Simulation summary

zinc-blende Ge0.5Si0.5, Zn incorporated on the Si sublattice (Zn_Si)
functional: r²SCAN with HSE06 band edges
transition level ε(2-/-) measured from the VBM: 0.48 eV
transition level ε(2-/-) measured down from the CBM: 0.62 eV

GaN (0001) surface, 2×2, Ga adatoms, otherwise adsorbate-free, reaction GaH(g) → GaH* (adsorption of a growth species), 1.05 nm² surface cell
functional: HSE06-D3(BJ)//r²SCAN+rVV10
remark: not checked against measurements
adsorption energy E_ads (negative if bound): -2.95 eV

SSCl + Cl channel of gas-phase S2Cl2 dissociation, parent molecule: disulfur dichloride
functional: B2GP-PLYP-D3(BJ)//ωB97X-D3(BJ)
remark: not checked against measurements
ΔE_diss(0 K): 2.05 eV

monoclinic HfO2 (No. 14), F–H complex (F_i–H_i), N↑ − N↓ equivalent to 1 μB at q = -1 and 0 μB at q = -2, higher-lying local minimum at q = -1
functional: r2SCAN
remark: one charge is never the lowest (negative U); the pair isn't bound at some charges; the host also self-traps holes; from an extrapolated curve; such barriers missed their lab check, and real ones can be far lower
classical hole-capture energy barrier from the crossing of the configuration-coordinate curves, initial charge -2: 0.11 eV

reaction Ru(acac)2(CO)2* → Ru(acac)2(CO)* + CO* on Ru(0001), acac: acetylacetonate
functional: RPBE//rev-vdW-DF2
remark: the reactant is unbound in this method, so this means little
energy barrier for the surface reaction from the adsorbed initial state: 0.04 eV

gas-phase reaction PtCp2 + H2O → PtCp(OH) + CpH
functional: PBE0-D3(BJ)
remark: not checked against measurements; the saddle lies below the separated products; the barrier from the reactants' complex may be much higher
enthalpy of activation at 298 K (one step, relative to separated reactants): 45.1 kJ/mol
entropy of activation at 298 K and 1 bar (elementary step, from separated reactants): -154 J/(mol K)

Si-N bond scission by aqueous HCl in Si(OH)3-NHSiH3 (a model cluster for Si3N4), 3 additional explicit water molecules, 1 M preassociated etchant, associative pathway
functional: LC-ωPBE-D3(BJ)/SMD//B3LYP-D4
remark: this method missed its lab check
Gibbs free energy of association of the separated reactants into the reactant complex at 25 °C: -4.9 kJ/mol
G_rel of the 1st TS (forming Si–Cl bond, 25 °C, zero at separated reactants): 32.0 kJ/mol
Gibbs free energy of the intermediate (adduct) relative to the separated reactants at 25 °C: 22.5 kJ/mol
G(TS2) − G(separated reactants) for the Si–N bond-breaking step at 25 °C: 45.0 kJ/mol
free energy of the product complex with respect to the isolated reactants at 25 °C: 6.7 kJ/mol

reaction Ti(C6H6)2(g) + 3 Al(C2H5)3(g) → Al3Ti(s) + 2 C6H6(g) + 9 C2H4(g) + 9/2 H2(g)
functional: optB88-vdW//rev-vdW-DF2
remark: this method missed its lab check, putting depositions too far uphill
ZPE-uncorrected reaction energy (electronic energies only): 6.67 eV
reaction free energy at 200 °C with each gas at 1 bar: -1.53 eV
reaction free energy at 300 °C with each gas at 1 bar: -2.98 eV
reaction free energy at 400 °C with each gas at 1 bar: -4.42 eV

gaseous Y(OMe)3, name: trimethoxoyttrium
functional: binary-encounter-Bethe (BEB) theory on Hartree-Fock orbitals with an ωB97M-V threshold
remark: not checked against measurements; its ionization threshold is unsure; Hartree-Fock's electronic state may differ from DFT's
70 eV total electron ionisation (EI) cross-section: 17.5 Å²
100 eV total electron ionisation (EI) cross-section: 17.5 Å²
200 eV total electron ionisation (EI) cross-section: 14.4 Å²
500 eV total electron ionisation (EI) cross-section: 8.69 Å²
1000 eV total electron ionisation (EI) cross-section: 5.33 Å²

gas-phase dissociation AlMe(NMe3) → AlMe + NMe3
functional: ωB97M-V//ωB97X-D3(BJ)
remark: not checked against measurements
ΔE_diss(0 K): 0.52 eV

bixbyite In2O3 (Ia-3), Ir on In's site, charge 0, on the In site with 6 O at 2.18 Å, atom: In with 6 O at 2.14 to 2.22 Å, 3.3 Å from the defect
functional: HSE06 ΔSCF on r²SCAN geometries
remark: such values missed their lab check, which had only other elements
In 3d core-level shift relative to the same site in the perfect crystal: -0.11 eV
In 3d core-level shift with respect to the site-averaged pristine bulk value: -0.10 eV

gas-phase ion-pair formation e⁻ + SiMe3(iPr) → SiMe3⁻ + iPr⁺ + e⁻
functional: CCSD(T)//ωB97X-D3(BJ)
remark: not checked against measurements
thermochemical threshold E_th(0 K): 10.15 eV